Computed values

compound & space group & case & theory & density of states within about 0.2 eV of the Fermi level [states/eV per atom] \\
\hline
monoclinic Mg2Pd3As2 (magnesium palladium arsenide) & #12 & (010) facet, 9.2 Å thick film & mTASK & 0.385 \\